[HSE06] GaSi5 [P-6m2]: density of electronic states g(E) within roughly 0.2 eV on either side of the Fermi level = 0.349 states/eV per atom
[PET-OMAD-S+D3(BJ) (machine-learned potential)] Y2ScGaN4 [R3m]: atomic volume = 12 Å³ per atom